DFT results

We ran r²SCAN+rVV10 on the reaction Ge-S + HCl → Ge-Cl + H-S of one molecule with one Ge-S bond in amorphous GeS2 (at one 2.27 Å bond picked as typical, with the attacked Ge bonded to 4 S, and the leaving S to 2 Ge at an angle of 82° to the bond, at the transition state) (remark: a learned potential made the glass; a higher saddle may lie on the way) and found that its imaginary vibrational frequency with the remaining glass atoms frozen is 100 cm⁻¹, its internuclear distance r between the attacked germanium and the leaving sulfur is 2.45 angstrom, its distance from the molecule-derived Cl to the attacked Ge site is 2.56 angstrom, its distance between the Cl of the molecule and the transferred H is 2.18 angstrom and its S(leaving)–H(transferred) distance is 1.37 angstrom.

We ran rev-vdW-DF2 on the reaction Co(acac)3* → Co(CH3C(O)CHC(CH2)O)(acac)2* + H* on Si-terminated CoSi2(111) precovered with 4.0 CH3 per nm² (1.49 nm² cell, acac: acetylacetonate) (remark: this method missed its lab check on clean surfaces' barriers) and found that its energy barrier for the surface reaction from the adsorbed initial state is 1.28 eV and its transition-state level on the energy profile, with the gas-phase reactant as zero is 0.53 eV.